{"compound": "β-Si3N4(0001) with NH2 and NH coverages of 6.0 and 6.0 nm⁻²", "system": "band of the symmetric C-H stretch of CH3 bonded to O (2 modes per cell) at the reacting site after the step N-H* + SiPh(OMe)3 → N-SiPh(OMe)2* + MeOH, supercell cross-section 1.5 nm²", "method": "r²SCAN+rVV10", "remark": "such values missed their lab check in r2SCAN+rVV10; the product may have lower forms", "harmonic wavenumber of the band's lowest mode [cm-1]": 2979, "harmonic wavenumber of the band's highest mode [cm-1]": 2988, "harmonic wavenumber (as seen by a field normal to the surface) [cm-1]": 2987, "harmonic wavenumber (as seen by a field parallel to the surface) [cm-1]": 2980}
{"compound": "a-HfO2 surface at a coverage of 6.7 OH/nm²", "system": "band of the bend of OH bonded to two Hf (mixed with the symmetric Hf-O stretch of OH bonded to two Hf; the 5th highest in wavenumber of 5 such; 2 modes per cell) at the reacting site before the step O-H* + MoO2Cl2 → O-MoO2Cl* + HCl, supercell cross-section 1.2 nm²", "method": "r²SCAN+rVV10", "remark": "such values missed their lab check in r2SCAN+rVV10; one small patch, and a learned potential made the glass; less sure, as it couples to atoms that were held", "harmonic wavenumber of the band's lowest mode [cm-1]": 455, "harmonic wavenumber of the band's highest mode [cm-1]": 472}
{"compound": "α-cristobalite SiO2(101) slab bearing 4.9 single silanols (≡Si-OH) per square nanometer of surface", "system": "band of the rock of CH2 bonded to C and N (mixed with the rock of CH3 bonded to C; 2 modes per cell) at the reacting site after the step O-H* + SiMe3(NEt2) → O-SiMe2(NEt2)* + CH4, supercell cross-section 1.6 nm²", "method": "r²SCAN+rVV10", "remark": "such values missed their lab check in r2SCAN+rVV10; the product may have lower forms", "harmonic wavenumber of the band's lowest mode [cm-1]": 783, "harmonic wavenumber of the band's highest mode [cm-1]": 809}
{"compound": "surface-hydroxylated α-Al2O3(0001) with bridge-bonded OH at an areal density of 15.3 nm⁻²", "system": "band of the bend of OH bonded to two Al (mixed with the rock of CH3 bonded to Si; the lower in wavenumber of 2 such; 3 modes per cell) at the reacting site before the step O-SiMe3* + ZnEt2 → O-ZnEt* + SiMe3Et (earlier: SiMe3(NMe2) binds at O-H and loses NMe2 as HNMe2), supercell cross-section 1.4 nm²", "method": "r²SCAN+rVV10", "remark": "such values missed their lab check in r2SCAN+rVV10", "harmonic wavenumber of the band's lowest mode [cm-1]": 822, "harmonic wavenumber of the band's highest mode [cm-1]": 857, "harmonic wavenumber (as seen by a field normal to the surface) [cm-1]": 856, "harmonic wavenumber (as seen by a field parallel to the surface) [cm-1]": 828}
{"compound": "Ge(100)-(2×1):H,SH (one of each per dimer, SH at the same end of every dimer in a row)", "system": "band of the Ge-S stretch of SH bonded to Ge (2 modes per cell) at the reacting site before the step S-H* + HfCl4 → S-HfCl3* + HCl, supercell cross-section 1.3 nm²", "method": "r²SCAN+rVV10", "harmonic wavenumber of the band's lowest mode [cm-1]": 358, "harmonic wavenumber of the band's highest mode [cm-1]": 379, "harmonic wavenumber (as seen by a field normal to the surface) [cm-1]": 372, "harmonic wavenumber (as seen by a field parallel to the surface) [cm-1]": 378}
{"compound": "Ru(0001) surface with a (2×2) overlayer of O in hcp hollows at 0.25 ML coverage", "system": "band of the bend of CH bonded to two C and Ru (the 3rd highest in wavenumber of 7 such; 2 modes per cell) at the reacting site after the step RuCp2 → Ru(C5H5)* + C5H5*, supercell cross-section 1.0 nm²", "method": "r²SCAN+rVV10", "remark": "such values missed their lab check in r2SCAN+rVV10; the product may have lower forms", "harmonic wavenumber of the band's lowest mode [cm-1]": 1244, "harmonic wavenumber of the band's highest mode [cm-1]": 1272}
{"compound": "H:Si0.5Ge0.5(100)-2×1 with both atoms of every dimer singly H-terminated", "system": "band of the bend of GeH bonded to Ge and two Si (2 modes per cell) at the reacting site after the step Si-H* + Hf(NEtMe)4 → Si-Hf(NEtMe)3* + HNEtMe, supercell cross-section 1.2 nm²", "method": "r²SCAN+rVV10", "remark": "one random arrangement of the alloy; the product may have lower forms", "harmonic wavenumber of the band's lowest mode [cm-1]": 560, "harmonic wavenumber of the band's highest mode [cm-1]": 573}
{"compound": "H-terminated diamond(111) (one H per surface C atom)", "system": "band of the torsion of CH3 bonded to N (the higher in wavenumber of 2 such; 3 modes per cell) at the reacting site after the step C-H* + Hf(NMe2)4 → C-Hf(NMe2)3* + HNMe2, supercell cross-section 0.9 nm²", "method": "r²SCAN+rVV10", "remark": "the product may have lower forms", "harmonic wavenumber of the band's lowest mode [cm-1]": 366, "harmonic wavenumber of the band's highest mode [cm-1]": 378, "harmonic wavenumber (as seen by a field normal to the surface) [cm-1]": 366, "harmonic wavenumber (as seen by a field parallel to the surface) [cm-1]": 377}